Task: estimate the PBEsol result for LaCuAl3 in I4mm.
Answer: calculated bandgap 0.00 eV

Task: estimate the HSE06@PBE result for ordered Ge1.5Si1.5N4 in Pm.
Answer: calculated bandgap 4.88 eV